First-principles data

non-polar orthorhombic (Pbcn) HfO2 (clamped to the polar phase's (001) plane at -1% biaxial strain, in its own lowest orientation) was studied in HSE06 on r2SCAN+rVV10 geometries (remark: not checked against measurements), where its total energy difference with respect to the Pca2_1 ferroelectric film equals -17.6 meV per formula unit.